non-crystalline In–Ga–Zn oxide with [In]:[Ga]:[Zn] = 5:1:3, Zn atom (neighbours O at 1.90, 1.93, 1.94 and 2.03 Å; nearest metal Zn at 2.90 Å; 2.32 Å from the defect) at interstitial H (charge +1; as a hydroxyl; nearest metals Zn at 2.3 Å, Zn at 2.6 Å, In at 2.6 Å, In at 2.6 Å and Ga at 2.8 Å) by LAK ΔSCF on r²SCAN geometries (remark: not checked against measurements; a learned potential made the glass; without the cell's charged background, about 0.2 eV higher per unit of positive charge) => Zn 2p core-level shift (CLS) from the mean Zn binding energy in the pristine film -0.19 eV
prereaction complex for MoOF4(g) + SiCl(OSiH3)3(g) → MoOClF3(g) + SiF(OSiH3)3(g), singlet; second reactant: a molecular model of a chloride; surface modeled: silica by ωB97X-D3(BJ) => d(Si–F) for the bond formed by the reaction 3.09 Å, silicon-fluorine bond order from Mayer analysis for the bond that the reaction forms 0.00